DFT results

formula  space group  system  method  remark  result
4H-SiC  -  C vacancy adjacent to a substitutional vanadium impurity at the Si site, 4H host, C-sublattice h site and Si-sublattice k site, +2 charge state, spin-1/2, near-Cs symmetry  DD-PBE0 on HSE06 geometries  -  total spin population on the C atoms -0.04 electrons; total spin population on the Si atoms 0.06 electrons; total spin population on the V atoms 0.99 electrons
ZrHfO4  Pc  Si_Hf–C_O complex, polar orthorhombic polymorph, (001) planes occupied alternately by hafnium and zirconium, net charge -1, electron spin 1/2, at the oxygen position averaging 2.19 Å from 2 Hf and 2 Zr, symmetry close to C1  DD-PBE0 on HSE06 geometries  this charge is never the stable one  total spin population on the C atoms 0.70 electrons; total spin population on the Hf atoms 0.04 electrons; total spin population on the O atoms 0.18 electrons; total spin population on the Si atoms 0.00 electrons; total spin population on the Zr atoms 0.07 electrons
C  Fd-3m  V_C–Ge_C complex, q = 0, S = 1, approximate D_3d symmetry  PBEsol on HSE06 geometries  -  total spin population on the C atoms 1.97 electrons; total spin population on the Ge atoms 0.03 electrons
diamond-cubic Ge  Fd-3m  S_Ge–C_Ge complex, approximately trigonal (C_3v) centre, charge q = +1, spin state S = 1/2, lattice constants from experiment  HSE06  -  total spin population on the C atoms 0.68 electrons; total spin population on the Ge atoms 0.30 electrons; total spin population on the S atoms 0.02 electrons
beta-Ga2O3  C2/m  Fe_Ga–C_O complex, charge +1, spin 2, on the Ga site with 6 O at a mean 2.00 Å and the O site with 3 Ga at a mean 1.87 Å, about Cs symmetry  PBEsol on HSE06 geometries  may be spin-contaminated  total spin population on the C atoms -0.14 electrons; total spin population on the Fe atoms 3.49 electrons; total spin population on the Ga atoms 0.06 electrons; total spin population on the O atoms 0.59 electrons
beta-Si3N4  -  Ti_Si–C_Si complex, charge state +1, total spin 1/2, approximate point group C1  PBEsol on HSE06 geometries  -  total spin population on the C atoms 0.00 electrons; total spin population on the N atoms 0.97 electrons; total spin population on the Si atoms 0.03 electrons; total spin population on the Ti atoms 0.00 electrons
monoclinic HfO2  P21/c  Nb_Hf–C_O complex, q = -2, S = 1/2, 4-fold coordinated O site with a mean Hf–O distance of 2.20 Å, approximate C1 symmetry  HSE06  -  total spin population on the C atoms 0.00 electrons; total spin population on the Hf atoms 0.07 electrons; total spin population on the Nb atoms 0.75 electrons; total spin population on the O atoms 0.18 electrons